AlN3ScY (Imm2, orthorhombic), (010) plane strained biaxially by -1% by WC → theoretical band gap 0.49 eV
AlO3Y (R-3c, rhombohedral), (0001) plane strained biaxially by +0.75% by PBEsol → theoretical band gap 4.96 eV
Al3As2P (C2221, orthorhombic) by HSE06 → theoretical band gap 2.17 eV
CdMoO6Te (P-421m, tetragonal) by optB88-vdW → theoretical band gap 3.07 eV [observed: band gap = 3.59 eV (tetragonal)]